Calculated properties

Formula; Space group; Case; Theory; Remark; Average electron effective mass [mₑ]
Zr₄HfO₁₀; I4/m; +0.75% biaxial strain in the (001) plane; DFT (PBEsol); doubtful: the result may have an error that comes from the set-up or the analysis; 0.79